First-principles data

- AgZn2InSe4 (Fmm2): PBEsol V/N 24.7 Å3/atom
- YAlScGaN4 (Cm): r2SCAN V/N 11.9 Å3/atom
- Fe3Ni5 (Amm2): EAM (force field) V/N 11.2 Å3/atom
- Sn2Ge2Se3Te (Pm): rev-vdW-DF2 V/N 26.7 Å3/atom
- Ag4Pb2HfSnSe8 (C2): SevenNet-l3i5 (machine-learned potential) V/N 31.3 Å3/atom
- NiAg3In8 (P422): r2SCAN V/N 21.4 Å3/atom
- PtAu (P4/mmm): EAM (force field) V/N 17.0 Å3/atom
- In2GaAl2N5 (Imm2): PBEsol V/N 12.4 Å3/atom